Relaxed structures from a DFT study of the step Si-H* + B2H6 → Si-B2H5* + H2 on Si(100)-(2×1), with one H on each dimer atom

They can include metastable forms, forms that only their symmetry keeps from distorting, and reference structures, such as a clean host or a free molecule. Many lattices were held, and may come from another functional. Learned potentials proposed many of the starting structures, and made any amorphous part.

A slab (2 B, 28 H and 56 Si atoms), relaxed in r2SCAN+rVV10 with the first 32 atoms held:
86
Lattice="10.8715 0 0 0 10.8715 0 0 0 22" pbc="T T F"
H 0.806 0.806 4.755
H 6.239 0.804 4.75
H 1.912 1.912 4.755
H 7.35 1.914 4.75
H 3.524 3.524 4.755
H 8.957 3.522 4.75
H 4.63 4.63 4.755
H 10.068 4.632 4.75
H 0.804 6.239 4.75
H 6.242 6.242 4.755
H 7.348 7.348 4.755
H 1.914 7.35 4.75
H 3.522 8.957 4.75
H 8.959 8.959 4.755
H 4.632 10.068 4.75
H 10.066 10.066 4.755
Si 0 0 5.678
Si 5.436 0 5.678
Si 2.718 2.718 5.678
Si 8.154 2.718 5.678
Si 0 5.436 5.678
Si 5.436 5.436 5.678
Si 2.718 8.154 5.678
Si 8.154 8.154 5.678
Si 4.077 1.359 7.037
Si 9.513 1.359 7.037
Si 1.359 4.077 7.037
Si 6.795 4.077 7.037
Si 4.077 6.795 7.037
Si 9.513 6.795 7.037
Si 1.359 9.513 7.037
Si 6.795 9.513 7.037
Si 8.13 0.024 8.392
Si 5.459 2.695 8.392
Si 10.849 2.742 8.393
Si 8.177 5.411 8.391
Si 2.694 5.459 8.392
Si 0.023 8.13 8.391
Si 5.412 8.177 8.392
Si 2.742 10.848 8.39
Si 1.361 1.36 9.663
Si 4.076 4.076 9.664
Si 6.795 6.793 9.661
Si 9.513 9.512 9.662
Si 6.793 1.359 9.832
Si 9.513 4.077 9.833
Si 1.358 6.796 9.832
Si 4.076 9.514 9.832
Si 2.719 2.717 10.98
Si 5.435 5.436 10.975
Si 8.152 8.153 10.973
Si 0.002 10.87 10.973
Si 5.435 0 11.232
Si 8.154 2.715 11.232
Si -0.001 5.439 11.232
Si 2.716 8.156 11.232
Si 9.59 1.272 12.464
Si 4 1.435 12.476
Si 1.433 4 12.468
Si 6.718 4.155 12.466
Si 4.153 6.72 12.465
Si 9.435 6.878 12.469
Si 6.879 9.44 12.461
Si 1.28 9.593 12.471
Si 2.207 0.51 13.691
Si 0.502 2.21 13.685
Si 4.924 3.234 13.683
Si 3.221 4.934 13.684
Si 7.645 5.946 13.681
Si 5.945 7.649 13.677
Si 10.356 8.674 13.689
Si 8.645 10.373 13.713
H 2.579 0.133 15.087
H 0.125 2.591 15.078
H 5.3 2.875 15.084
H 2.849 5.31 15.08
H 8.018 5.57 15.078
H 5.57 8.014 15.076
H 10.74 8.287 15.079
H 5.589 0.03 15.196
H 7.29 1.131 15.454
B 8.113 0.109 15.559
B 6.42 0.302 16.006
H 7.252 10.147 16.099
H 8.935 0.383 16.377
H 6.137 0.69 17.093

A slab (2 B, 28 H and 56 Si atoms), relaxed in rev-vdW-DF2 with the first 32 atoms held:
86
Lattice="10.8715 0 0 0 10.8715 0 0 0 22" pbc="T T F"
H 0.806 0.806 4.755
H 6.239 0.804 4.75
H 1.912 1.912 4.755
H 7.35 1.914 4.75
H 3.524 3.524 4.755
H 8.957 3.522 4.75
H 4.63 4.63 4.755
H 10.068 4.632 4.75
H 0.804 6.239 4.75
H 6.242 6.242 4.755
H 7.348 7.348 4.755
H 1.914 7.35 4.75
H 3.522 8.957 4.75
H 8.959 8.959 4.755
H 4.632 10.068 4.75
H 10.066 10.066 4.755
Si 0 0 5.678
Si 5.436 0 5.678
Si 2.718 2.718 5.678
Si 8.154 2.718 5.678
Si 0 5.436 5.678
Si 5.436 5.436 5.678
Si 2.718 8.154 5.678
Si 8.154 8.154 5.678
Si 4.077 1.359 7.037
Si 9.513 1.359 7.037
Si 1.359 4.077 7.037
Si 6.795 4.077 7.037
Si 4.077 6.795 7.037
Si 9.513 6.795 7.037
Si 1.359 9.513 7.037
Si 6.795 9.513 7.037
Si 8.13 0.023 8.404
Si 5.458 2.695 8.403
Si 10.849 2.741 8.404
Si 8.177 5.411 8.402
Si 2.695 5.459 8.404
Si 0.023 8.131 8.403
Si 5.413 8.177 8.404
Si 2.741 10.849 8.402
Si 1.362 1.36 9.687
Si 4.076 4.076 9.689
Si 6.796 6.794 9.684
Si 9.513 9.512 9.687
Si 6.792 1.358 9.851
Si 9.512 4.077 9.852
Si 1.359 6.796 9.851
Si 4.076 9.515 9.851
Si 2.72 2.717 11.016
Si 5.436 5.437 11.01
Si 8.153 8.152 11.008
Si 0.004 10.87 11.008
Si 5.434 0 11.261
Si 8.154 2.713 11.259
Si -0.001 5.438 11.26
Si 2.716 8.157 11.258
Si 9.587 1.273 12.505
Si 4.003 1.433 12.52
Si 1.43 4.002 12.51
Si 6.722 4.153 12.507
Si 4.151 6.723 12.507
Si 9.439 6.876 12.512
Si 6.878 9.442 12.503
Si 1.283 9.591 12.514
Si 2.21 0.508 13.747
Si 0.498 2.214 13.738
Si 4.927 3.235 13.735
Si 3.217 4.939 13.736
Si 7.65 5.942 13.735
Si 5.944 7.652 13.73
Si 10.36 8.671 13.742
Si 8.642 10.376 13.766
H 0.112 2.602 15.141
H 5.312 2.873 15.146
H 2.837 5.322 15.142
H 8.03 5.557 15.141
H 5.562 8.02 15.14
H 10.751 8.277 15.143
H 5.571 0.011 15.236
H 2.589 0.122 15.152
H 7.267 1.142 15.503
B 8.102 0.122 15.613
B 6.398 0.3 16.054
H 7.247 10.151 16.164
H 8.931 0.409 16.432
H 6.102 0.694 17.144

A slab (2 B, 28 H and 56 Si atoms), relaxed in PBEsol with the first 32 atoms held:
86
Lattice="10.8715 0 0 0 10.8715 0 0 0 22" pbc="T T F"
H 0.806 0.806 4.755
H 6.239 0.804 4.75
H 1.912 1.912 4.755
H 7.35 1.914 4.75
H 3.524 3.524 4.755
H 8.957 3.522 4.75
H 4.63 4.63 4.755
H 10.068 4.632 4.75
H 0.804 6.239 4.75
H 6.242 6.242 4.755
H 7.348 7.348 4.755
H 1.914 7.35 4.75
H 3.522 8.957 4.75
H 8.959 8.959 4.755
H 4.632 10.068 4.75
H 10.066 10.066 4.755
Si 0 0 5.678
Si 5.436 0 5.678
Si 2.718 2.718 5.678
Si 8.154 2.718 5.678
Si 0 5.436 5.678
Si 5.436 5.436 5.678
Si 2.718 8.154 5.678
Si 8.154 8.154 5.678
Si 4.077 1.359 7.037
Si 9.513 1.359 7.037
Si 1.359 4.077 7.037
Si 6.795 4.077 7.037
Si 4.077 6.795 7.037
Si 9.513 6.795 7.037
Si 1.359 9.513 7.037
Si 6.795 9.513 7.037
Si 8.129 0.025 8.391
Si 5.46 2.693 8.391
Si 10.847 2.743 8.393
Si 8.179 5.41 8.391
Si 2.693 5.461 8.392
Si 0.025 8.129 8.391
Si 5.41 8.179 8.392
Si 2.742 10.847 8.391
Si 1.361 1.36 9.662
Si 4.076 4.076 9.662
Si 6.795 6.794 9.66
Si 9.512 9.512 9.661
Si 6.793 1.359 9.832
Si 9.513 4.077 9.835
Si 1.358 6.795 9.833
Si 4.075 9.513 9.832
Si 2.719 2.717 10.98
Si 5.435 5.437 10.975
Si 8.152 8.154 10.975
Si 0.002 10.87 10.975
Si 5.435 -0.001 11.229
Si 8.155 2.714 11.232
Si -0.001 5.44 11.233
Si 2.715 8.155 11.232
Si 9.588 1.271 12.465
Si 4.002 1.433 12.47
Si 1.434 4.001 12.467
Si 6.72 4.154 12.463
Si 4.152 6.72 12.465
Si 9.436 6.879 12.468
Si 6.878 9.443 12.461
Si 1.28 9.592 12.469
Si 2.206 0.512 13.683
Si 0.507 2.207 13.677
Si 4.925 3.232 13.675
Si 3.227 4.928 13.679
Si 7.642 5.949 13.675
Si 5.948 7.648 13.67
Si 10.351 8.68 13.684
Si 8.643 10.374 13.716
H 2.58 0.136 15.093
H 0.133 2.585 15.087
H 5.307 2.861 15.088
H 2.855 5.302 15.091
H 8.013 5.573 15.086
H 5.575 8.014 15.085
H 10.738 8.29 15.088
H 5.587 0.029 15.197
H 7.295 1.141 15.46
B 8.113 0.108 15.564
B 6.431 0.301 16.012
H 7.255 10.136 16.108
H 8.95 0.379 16.383
H 6.146 0.691 17.111
